DFT results

| formula | symmetry | case | theory | remark | result |
|---|---|---|---|---|---|
| ZnMoF6 | - | iron-on-molybdenum substitution in a sheet, on 1 of 4 sublattice sites | HSE06 | - | net spin magnetisation per cell 10 Bohr magnetons; maximum spin magnetic moment on a single atom 4.279 Bohr magnetons |
| AgCdAlTe3 | #8 | gallium-on-cadmium substitution, on 1 of 6 sublattice sites | r2SCAN | doubtful: the moment doesn't fit the electron count, so bands are partly filled on this k-mesh | net spin magnetisation per cell 0.889 Bohr magnetons; maximum spin magnetic moment on a single atom 0.204 Bohr magnetons |
| In2Ga3AlAs6 | #3 | neutral arsenic vacancy (next to 2 Ga and 2 In), cell size N_atoms = 24 | PBEsol | doubtful: it relaxed to a cell whose proportions differ from the given one's by over 8% | net spin magnetisation per cell 0.167 Bohr magnetons; maximum spin magnetic moment on a single atom 0.012 Bohr magnetons |
| ScInAl2N4 | #25 | zinc-on-aluminum substitution (site 1 of 2), on 1 of 8 sublattice sites | mBJ | doubtful: the moment doesn't fit the electron count, so bands are partly filled on this k-mesh | net spin magnetisation per cell 0.630 Bohr magnetons; maximum spin magnetic moment on a single atom 0.112 Bohr magnetons |
| T-yttrium niobate | - | manganese-on-niobium substitution, on 1 of 10 sublattice sites | r2SCAN+rVV10 | - | net spin magnetisation per cell 2 Bohr magnetons; maximum spin magnetic moment on a single atom 1.598 Bohr magnetons |
| NaFeGe2O6 | #15 | neutral iron vacancy, cell size N_atoms = 40 | r2SCAN | not the ground state | net spin magnetisation per cell 12 Bohr magnetons; maximum spin magnetic moment on a single atom 3.887 Bohr magnetons |
| CuPbF6 | #2 | aluminum-on-copper substitution, on 1 of 4 sublattice sites | PBEsol | - | net spin magnetisation per cell 2.074 Bohr magnetons; maximum spin magnetic moment on a single atom 0.661 Bohr magnetons |
| yttrium indium oxide (YInO3) | #185 | lead-on-indium substitution, on 1 of 6 sublattice sites | r2SCAN+rVV10 | - | net spin magnetisation per cell 0.966 Bohr magnetons; maximum spin magnetic moment on a single atom 0.195 Bohr magnetons |
| UScS3 | #63 | yttrium-on-scandium substitution, on 1 of 6 sublattice sites | HISS | - | net spin magnetisation per cell 17.31 Bohr magnetons; maximum spin magnetic moment on a single atom 2.451 Bohr magnetons |
| Ni3Se4O10Cl2 | #12 | gallium-on-selenium substitution, on 1 of 8 sublattice sites | PBEsol | not the ground state | net spin magnetisation per cell 11 Bohr magnetons; maximum spin magnetic moment on a single atom 1.515 Bohr magnetons |
| Mg2TeO5 | #15 | neutral tellurium vacancy, cell size N_atoms = 48 | PBEsol | - | net spin magnetisation per cell 6 Bohr magnetons; maximum spin magnetic moment on a single atom 1.076 Bohr magnetons |
| MgZn5SSe5 | #8 | neutral zinc vacancy (site 1 of 5), cell size N_atoms = 36 | r2SCAN0 | doubtful | net spin magnetisation per cell 2 Bohr magnetons |
| Cd3HgZn2S6 | #156 | phosphorus-on-sulfur substitution (site 5 of 6), on 1 of 18 sublattice sites | HSE06 | doubtful | net spin magnetisation per cell 0.000 Bohr magnetons; maximum spin magnetic moment on a single atom 0.000 Bohr magnetons |
| Sn5Ge3Si4 | #156 | antimony-on-tin substitution (site 4 of 5), dopant: Sb, 6.67% | PBEsol | doubtful | net spin magnetisation per cell 0.299 Bohr magnetons; maximum spin magnetic moment on a single atom 0.024 Bohr magnetons |
| BaWO4 | C2/c | Co substituting for W, 1 in 4 | BLYP | - | net spin magnetisation per cell 2.998 Bohr magnetons; maximum spin magnetic moment on a single atom 1.541 Bohr magnetons |
| CsCdCl2Br | #123 | neutral cesium vacancy, cell size N_atoms = 40 | r2SCAN | doubtful | net spin magnetisation per cell 0.903 Bohr magnetons |
| Zn4SSeTe2 | #25 | neutral tellurium-on-zinc antisite (next to 2 Se and 2 Te), cell size N_atoms = 32 | PBEsol | doubtful: the moment doesn't fit the electron count, so bands are partly filled on this k-mesh | net spin magnetisation per cell 1.86 Bohr magnetons; maximum spin magnetic moment on a single atom 0.533 Bohr magnetons |
| Ti3CrAl2C2 | #156 | neutral titanium vacancy (site 1 of 3), cell size N_atoms = 32 | vdW-DF | doubtful | net spin magnetisation per cell 2.346 Bohr magnetons |
| L12 Ni3Fe | - | rhodium-on-nickel substitution, on 1 of 24 sublattice sites | HSE03 | doubtful | net spin magnetisation per cell 47.3 Bohr magnetons |
| theta-aluminum oxide | #12 | hydrogen-on-oxygen substitution (site 1 of 3), dopant: H, 8.33% | MS1 | - | net spin magnetisation per cell 1 Bohr magnetons; maximum spin magnetic moment on a single atom 0.158 Bohr magnetons |
| FeC6N6H8O2 | #12 | sulfur-on-oxygen substitution, on 1 of 4 sublattice sites | LDA | - | net spin magnetisation per cell 8 Bohr magnetons; maximum spin magnetic moment on a single atom 3.476 Bohr magnetons |
| RbH4VO2F4 | #15 | neutral hydrogen vacancy (site 1 of 2), cell size N_atoms = 24 | r2SCAN+D3(BJ) | - | net spin magnetisation per cell 3 Bohr magnetons; maximum spin magnetic moment on a single atom 1.578 Bohr magnetons |
| Rb4KI5 | #71 | neutral hydrogen interstitial defect, cell size N_atoms = 30 | rev-vdW-DF2 | - | net spin magnetisation per cell 1 Bohr magnetons |
| hafnium silicate (HfSiO4) | #141 | aluminum-on-silicon substitution, dopant: Al, 25% | WC | doubtful: the moment doesn't fit the electron count, so bands are partly filled on this k-mesh | net spin magnetisation per cell 0.870 Bohr magnetons; maximum spin magnetic moment on a single atom 0.098 Bohr magnetons |
| Cd2ZnSeTe2 | #156 | antimony-on-tellurium substitution (site 3 of 4), on 1 of 16 sublattice sites | TM | doubtful: the moment doesn't fit the electron count, so bands are partly filled on this k-mesh | net spin magnetisation per cell 0.562 Bohr magnetons; maximum spin magnetic moment on a single atom 0.112 Bohr magnetons |
| Cd2GeAs4 | #62 | molybdenum-on-cadmium substitution, on 1 of 8 sublattice sites | HSE06 | - | net spin magnetisation per cell 2 Bohr magnetons; maximum spin magnetic moment on a single atom 1.578 Bohr magnetons |
| BaZnCl4 | #60 | neutral barium vacancy, cell size N_atoms = 24 | PBEsol | - | net spin magnetisation per cell 1.973 Bohr magnetons; maximum spin magnetic moment on a single atom 0.219 Bohr magnetons |
| KNa2LaCl6 | #146 | magnesium-on-sodium substitution (site 1 of 2), on 1 of 6 sublattice sites | PBEsol | doubtful: the moment doesn't fit the electron count, so bands are partly filled on this k-mesh | net spin magnetisation per cell 0.814 Bohr magnetons; maximum spin magnetic moment on a single atom 0.297 Bohr magnetons |
| CoNi2CuAl4 | #99 | neutral nickel-on-aluminum antisite (next to 6 Al, 4 Cu and 4 Ni), cell size N_atoms = 32 | r2SCAN | doubtful | net spin magnetisation per cell 2.498 Bohr magnetons |
| NaMnBi | #129 | neutral hydrogen interstitial defect, cell size N_atoms = 24 | PBEsol | doubtful | net spin magnetisation per cell 0.115 Bohr magnetons; maximum spin magnetic moment on a single atom 3.840 Bohr magnetons |
| InSb5Te9 | #156 | silicon-on-antimony substitution (site 4 of 5), dopant: Si, 6.67% | r2SCAN+rVV10 | doubtful: the moment doesn't fit the electron count, so bands are partly filled on this k-mesh | net spin magnetisation per cell 0.723 Bohr magnetons; maximum spin magnetic moment on a single atom 0.102 Bohr magnetons |
| Na2PbI4 | #65 | silver-on-lead substitution, on 1 of 4 sublattice sites | r2SCAN+rVV10 | - | net spin magnetisation per cell 1 Bohr magnetons; maximum spin magnetic moment on a single atom 0.195 Bohr magnetons |